1. 3R-MoS2 (R3m), sheet, 2 layers: PBE+D3(BJ) (remark: doubtful) EA 4.11 eV; vs experimental value: MoS2 (P63/mmc): electron affinity 4 eV